1. Ti₃Fe₄Ga (space group P4/mmm, #123), +1.5% (001) biaxial strain: PBEsol optical reflectivity at a wavelength of 589 nm 59.84 %, real part of the complex refractive index at 589 nm 4.566, k (589 nm) 3.807, real part of the complex refractive index at 193 nm 1.072, k (193 nm) 2.257
2. BaNiS₂O₈ (space group R3̄, #148): BLYP highest spin magnetic moment among all atomic sites 1.647 μB
3. TlGaSTe (space group P3m1, #156), (0001)-plane biaxial strain: +3%, cell clamped out of plane: vdW-DF-C09 calculated energy band gap 0.00 eV
4. In2Hf2O7 (space group C2/m): PBEsol calculated energy band gap 2.61 eV